| crystal | symmetry | case | functional | remark | isotropic HFCC of ²⁹Si [MHz] | axial component b of the ²⁹Si hyperfine tensor (A∥ = a + 2b) [MHz] |
|---|---|---|---|---|---|---|
| diamond cubic Si | Fd-3m | interstitial N, charge 0, spin 1/2, about Cs symmetry, nucleus: Si with 4 Si at 2.33 to 2.36 Å, 3.72 Å from the atom with the most spin, mean of 2 alike | DD-PBE0 on HSE06 geometries | the isotropic part lacks core polarization | -21.2 | -3.28 |